DFT results

crystal; system; functional; remark; result
uncovered (110) face of tantalum; "Ru atom (in C8H10O2Ru; bonded to 6 C, and to Ta of the surface) of the adsorbed product of the step Ru(dmbd)(CO)3 → Ru(dmbd)(CO)2* + CO* (dmbd = 2,3-dimethylbutadiene), coverage 0.81 per nm²"; r2SCAN+rVV10; the product may have lower forms; "d_min(Ru–C) 2.10 Å; longest Ru-C bond distance 2.26 Å; r(Ru_ads–Ta_surf) 2.72 Å; Δz above the uppermost heavy atom of the adsorbate-free surface 2.1 Å"
0.5 ML O(3-fold hollow)/Mo(110)-(2×1); "Ru atom (in C6H8Ru; bonded to 4 C, and to O and 3 Mo of the surface) of reacted (benzene)(1,3-cyclohexadiene)ruthenium (split into C6H8Ru (on Mo and O) and C6H6 (with no bond to the surface)), coverage 0.89 per nm²"; r2SCAN+rVV10; other products may be lower; "d_min(Ru–C) 2.17 Å; longest Ru-C bond distance 2.22 Å; r(Ru_ads–O_surf) 2.13 Å; closest Ru–Mo contact distance to the surface 2.46 Å; length of the longest bond from ruthenium to surface molybdenum 2.96 Å; Δz above the uppermost heavy atom of the adsorbate-free surface 0.8 Å"
gaseous tricarbonyl(2,3-dimethylbutadiene)ruthenium (Ru(dmbd)(CO)3); Ru atom (bonded to 7 C), isolated molecule; r2SCAN+rVV10; -; "d_min(Ru–C) 1.91 Å; longest Ru-C bond distance 2.21 Å"
uncovered (0001) face of ruthenium; "Ru atom (in C14H16Ru; bonded to 10 C, and to Ru of the surface) of reacted Ru(EtCp)2 (split into C14H16Ru (on Ru) and 2 × H (on Ru)), coverage 0.99 per nm²"; r2SCAN+rVV10; other products may be lower; "d_min(Ru–C) 2.17 Å; longest Ru-C bond distance 2.27 Å; Ru–Ru(surface) bond distance 2.92 Å; Δz above the uppermost heavy atom of the adsorbate-free surface 2.9 Å"